Computed values

VNO2F6 [C2/m, #12] by SevenNet-l3i5+D3(BJ) (machine-learned potential) (remark: doubtful: it relaxed to a cell whose proportions differ from the given one's by over 8%) => shear modulus (Hill average) 6.66 GPa, Young's modulus (Hill average) 16.97 GPa, Poisson's ratio (Hill average) 0.273
TaMoCo5Rh [P4/mmm, #123] by MACE-MPA-0 (machine-learned potential) => shear modulus (Hill average) 124.7 GPa, Young's modulus (Hill average) 319.7 GPa, elastic constant C11 373.9 GPa, elastic constant C12 187.4 GPa, elastic constant C13 181.6 GPa, elastic constant C33 347.2 GPa